Calculated properties

Formula	Space group	System	Method	Remark	Result
MgO (magnesium monoxide)	-	point defect Co<sub>Mg</sub>, charge +2, spin 1/2, about D3d symmetry, nucleus: O with 1 Co at 1.92 Å and 5 Mg at 2.13 to 2.36 Å, 1.92 Å from the atom with the most spin, mean of 6 alike	r2SCAN on HSE06 geometries	in a test radical the isotropic part was over 25% off the all-electron value	¹⁷O hyperfine coupling (A<sub>xx</sub> + A<sub>yy</sub> + A<sub>zz</sub>)/3 -1.67 MHz; ¹⁷O anisotropic hfi parameter (A∥ − a)/2 5.93 MHz
α-cristobalite SiO2(101) with 4.9 single silanols per nm²	-	reaction O-BCl2* + H2 → O-BHCl* + HCl (co-reactant's ligand exchange; following O-H* + BCl3 → O-BCl2* + HCl; the grafted B is bonded to one O of the surface), 1.63 nm² cell	rev-vdW-DF2//r2SCAN+rVV10	r2SCAN+rVV10 missed its lab check on barriers	activation energy E<sub>a</sub> measured from the adsorbed state 1.58 eV; barrier height measured from the separated reactants 1.49 eV; reverse energy barrier from the product state before desorption 1.21 eV; overall energy barrier including desorption (largest rise from any state to a subsequent one) 1.58 eV
InP (indium monophosphide)	-	B<sub>In</sub>-H<sub>i</sub> associate, charge -1, C3v symmetry, local vibrational mode: the 3rd highest of 7 found about its light atoms, 2-fold degenerate	HSE06 at r2SCAN's lattice	the defect has a further local mode, which wasn't calculated	harmonic wavenumber for a supercell of 64 lattice sites with single-k-point sampling 560 cm^-1
AlN (aluminium nitride)	-	point defect Na<sub>Al</sub>	HSE06	-	shortest Na–N separation, defect charge 0 2.16 Å; Na dopant offset from the lattice site at q = 0 0.06 Å
m-hafnium(IV) oxide	-	point defect Mn<sub>Hf</sub>, -2 charge state with 5 unpaired e⁻	r2SCAN	-	Mn off-centering distance d<sub>off</sub> 0.06 Å
GaN (gallium mononitride)	-	Al<sub>Ga</sub>-Mn<sub>Ga</sub> associate, charge -1, spin 5/2, about C1 symmetry, nucleus: Ga with 4 N at 1.91 to 1.96 Å, 3.19 Å from the atom with the most spin	r2SCAN on HSE06 geometries	the isotropic part lacks core polarization; in a test radical the isotropic part was over 25% off the all-electron value	⁶⁹Ga isotropic hyperfine coupling 10.6 MHz; b(⁶⁹Ga) (axial hf term, A∥ = a + 2b) 0.59 MHz
CFO* → CF* + O* on Ir(100)	-	-	rev-vdW-DF2	this method missed its lab check	barrier height from the adsorbed reactant to the transition state 0.75 eV
amorphous multicomponent oxide with In, Ga and Zn cations in a mole ratio of 1:4:1	-	O atom (bonded to 2 Ga and 1 Zn; 3.94 Å from the defect) at an O vacancy holding one H (charge -1; as H on metal; the missing O was bonded to 1 In and 2 Ga; nearest metals In at 1.7 Å, Ga at 1.9 Å, Ga at 1.9 Å, Ga at 3.2 Å and Ga at 3.6 Å)	r2SCAN	such values missed their lab check; a learned potential made the glass; metals trap two of the electrons, and in HSE06 such forms are almost never as stable as charge +1; the sign means little, as η is near 1	C_Q(¹⁷O) -4.89 MHz; asymmetry η<sub>Q</sub> of the quadrupole coupling tensor 0.99
layer of atomic H on the ferromagnetic Ni(111) surface	-	hydrogen coverage 10.5 nm⁻²	RPBE on rescaled rev-vdW-DF2 geometries	the same calculation in rev-vdW-DF2 missed its lab check on pure metals	average adsorption energy per hydrogen atom relative to ½ H<sub>2</sub>(g), exothermic adsorption negative -0.40 eV
Ge-H cleavage, GeH<sub>2</sub>(SiH<sub>3</sub>)-H cluster for SiGe, OH⁻ with N(CH<sub>3</sub>)<sub>4</sub>⁺, aqueous	-	3 extra explicit H2O, [preassociated etchant] = 1 M, associative alternative to the lowest-energy path found	r2SCAN-D4/SMD//B3LYP-D4	this method missed its lab check; ωB97M-V's barriers for Ge and SiGe are far above those from measured etch rates	ΔG‡(25 °C, largest rise from reactants or any earlier minimum) 110.2 kJ mol⁻¹
a free-standing (001) film of 6 cation layers cut from monoclinic (P21/c) Hf0.5Zr0.5O2	-	Hf and Zr in alternate planes, 2×1 cell, bare, doped with 2 Y for Hf and 1 O vacancy per 53 Å² cell, dopants in the middle layers	r2SCAN+rVV10	not checked against measurements; its sign can depend on which middle layer the dopants took	change in vacuum level difference upon doping (initially higher-E<sub>vac</sub> face minus initially lower-E<sub>vac</sub> face) 0.14 eV
gaseous AlCl3(NMe3)	-	name: trichloro(trimethylamine)aluminium	binary-encounter-Bethe (BEB) theory on G0W0 levels//ωB97X-D3(BJ)	not checked against measurements	position of the maximum in the electron ionisation cross-section 70 eV
gas-phase dissociation NbCl5(PMe3)⁻ → NbCl5⁻ + PMe3	-	-	ωB97M-V//ωB97X-D3(BJ)	not checked against measurements; far from the other functionals	energy of dissociation at 0 K 0.95 eV
the aqueous cleavage of the Si-O bond of Si(OH)3-OSi(OH)2F (a cluster model of SiO2) by HF with H3O⁺	-	3 further explicit waters, etchant at 1 mol/L, its parts already together, associative path	r2SCAN-D4/SMD//B3LYP-D4	this method missed its lab check; a lower path may exist	ΔG‡(25 °C, largest rise from reactants or any earlier minimum) 53.8 kJ mol⁻¹; log10 of the Eyring rate constant per bond (s⁻¹) at 25 °C and 1 M preassociated etchant 3.4
corundum (aluminum(III) oxide)	-	point defect Re<sub>Al</sub>, charge -1, spin 1/2, about C1 symmetry, nucleus: O with 3 Al at 1.81 to 2.01 Å and 1 Re at 2.08 Å, 2.08 Å from the atom with the most spin	HSE06	-	net p-electron spin within the atom's projector augmented-wave sphere 0.019 electrons
trigonal Nb<sub>2</sub>N (niobium subnitride)	P-31m	point defect Pt<sub>Nb</sub>	RPBE on r2SCAN geometries	not checked against measurements	defect formation energy of dissolved Pt, chemical potentials fixed by bulk Pt and bulk Nb 2.26 eV
6-layer stack of BN in Ab Ca Ab Ca Ab Bc stacking	-	stacking listed bottom to top, anions in uppercase	r2SCAN+rVV10	-	interlayer distance between the facing atomic planes of layers 1 and 2 from the bottom 3.274 Å; interlayer distance between the facing atomic planes of layers 2 and 3 from the bottom 3.260 Å; interlayer distance between the facing atomic planes of layers 3 and 4 from the bottom 3.258 Å; interlayer distance between the facing atomic planes of layers 4 and 5 from the bottom 3.261 Å; interlayer distance between the facing atomic planes of layers 5 and 6 from the bottom 3.277 Å
clean (10-10) surface of wurtzite ZnO	-	Cl atom (bonded to 2 Zn of the surface) of reacted BCl3 (split into BCl2 (on O and Zn) and Cl (on Zn)), 0.75 nm⁻² coverage	PBEsol ΔSCF on r2SCAN+rVV10 geometries	its lab check passed, but had no case like this; other products may be lower	Cl 2p3/2 core ionization energy (relative to the vacuum level of the surface with no adsorbate, calibrated using one experimental peak) 203.80 eV
Mo(CO)₆ adsorbed on (112)-oriented, Si-terminated tetragonal MoSi₂ after prior adsorption of 6.1 Cl atoms/nm²	-	periodic surface cell of 1.65 square nanometres	rev-vdW-DF2	this method missed its lab check on clean surfaces; the surface itself rearranges; the search may have missed a lower arrangement of the layer; may include a further rebuilding of the surface	adsorption energy ΔE<sub>ads</sub> (exothermic negative) -0.50 eV
amorphous Ga-Zn mixed oxide with a molar Ga-to-Zn ratio of 5:1	-	O atom (bonded to 1 Ga and 2 Zn; to 2 Ga and 2 Zn without the defect; 3.21 Å from the defect) at interstitial H (charge +1; as a hydroxyl; nearest metals Ga at 2.3 Å, Ga at 2.5 Å, Zn at 2.6 Å, Ga at 2.6 Å and Zn at 3.1 Å)	r2SCAN	not checked against measurements; a learned potential made the glass; without the cell's charged background, about 0.2 eV higher per unit of positive charge; with the core hole its sign may differ	initial-state O 1s core-level shift (CLS) from the mean O binding energy in the defect-free film -0.31 eV; O 1s binding energy shift without final-state effects, relative to the same atom in the absence of the defect -0.18 eV
interstitial Y atom in organosilicate glass (SiCOH) with 25% CH<sub>2</sub> bridges	-	q = +1, mean over supercells	r2SCAN+rVV10 on r2SCAN geometries	not checked against measurements; the glass is a bond-switching model; a lower path may be missing	E<sub>m</sub> for migration 10 Å away from the lowest-energy site 3.24 eV
β-phase Si<sub>3</sub>N<sub>4</sub> (0001) surface functionalized with chlorine at 6.0 atoms/nm² and NH at 6.0 groups/nm²	-	etch step (*N)2(*NH)SiCl + HF(g) + H2O(g) → (*N)2SiClF + *NH2 + H2O(g) (HF breaking the Si-N back bond (to *NH), with H2O as the proton's relay), periodic slab with a lateral area of 1.50 nm²	HSE06-D3(BJ)//r2SCAN+rVV10 with a ωB97M-V cluster correction	r2SCAN+rVV10 missed its lab check on barriers; a lower path may exist; the path runs on past a lower adduct	E<sub>a</sub> (from the adsorbed state) 2.36 eV; energy of the transition state with respect to the infinitely separated reactants 1.71 eV; ΔE‡_rev (from an intermediate) 1.33 eV
Cu2O	Pn-3m	Cl on O's site next to a vacancy of Cu, in its lowest form at each charge	HSE06	the supercell may bias an open shell's anisotropy; not checked against measurements	(dE_f/dε_∥)_min over orientations, (001) biaxial strain, tension positive, q = -1, E<sub>F</sub> = E<sub>VBM</sub> 9 meV/%; max. slope of formation energy vs. (001) biaxial tensile strain across orientational variants of the defect, q = -1, E<sub>F</sub> = VBM 13 meV/%; strain sensitivity of the defect formation energy under [110] uniaxial tensile stress, signed minimum over orientations (q = -1, Fermi level at VBM) -12 meV/%; max. dE_f/dε over orientations (uniaxial stress ∥ [110], tensile ε > 0, q = -1, E<sub>F</sub> = E<sub>VBM</sub>) 18 meV/%
H diffusing along a symmetric Σ5 (310)[001] tilt boundary in BCC molybdenum	-	-	PBEsol	the same calculation in r2SCAN missed its lab check	E(substitutional H) − E(most stable H state there) 1.88 eV; energy of interstitial H above the most favourable H configuration there 0.00 eV